- Ir3Si (I4/mcm), -3% biaxial strain in the (110) plane, other dimensions held: r²SCAN average nearest-neighbour interatomic distance 2.423 Å, min. Ir–1NN distance 2.367 Å, distance from Ir to its farthest first-shell neighbor 3.041 Å